Compound, Space group, Case, Functional, Longest Fr bond length in the first coordination shell [Å], Perpendicular strain ε⊥ along the (010) normal [%]
Bi₂Fr₉Sb, "Immm, #71", under biaxial strain of -1.5% in the (010) plane, HSE, 5.047, 2.471